Simulation summary

1. MgF2 surface with (110) orientation, reaction Mg(THF)* + THF(g) → Mg(THF)2* at a top Mg atom (originally bonded to 5 F), 1.58 nm² slab cell: HSE06-D3(BJ)//r2SCAN+rVV10 (remark: not checked against measurements; a state may be metastable) ligand uptake energy (negative = exothermic) 0.30 eV
2. pristine (0001) facet of β-phase Si3N4, surface Si atom (bonded to 3 N, and to C of the adsorbate; 0.2 Å below the adsorbate-free surface's top heavy atom) beside intact adsorbed Ru(EtCp)2, surface concentration Γ = 0.67 nm⁻²: r2SCAN+rVV10 (remark: the surface is metastable, as it has a lower form; partly dissociated, with a bond stretched by over 18%) shortest Si–N bond 1.64 Å, maximum Si–N bond length 1.85 Å, interatomic distance of the Si-C bond (substrate to adsorbate) 1.90 Å